DFT results

With r2SCAN+D4, we obtain for CdP2O6N2H6 (P-3) a density of 3.23 g/cm³ and an energy above competing phases of 25 meV/atom.